First-principles data

Within r²SCAN+rVV10, a Cl atom (in Cl2Nb; bonded to Nb; one of 2 alike) of reacted NbCl5 (split into Cl2Nb (on Si) and 3 × Cl (on Si)) on clean Si(100)-p(2×2) surface with asymmetric dimers (adsorbate coverage of 0.85 per nm²) (remark: other products may be lower) is found to have a bond length d(Cl-Nb) of 2.26 angstrom and a vertical distance above the highest heavy atom of the adsorbate-free surface of 2.7 angstrom.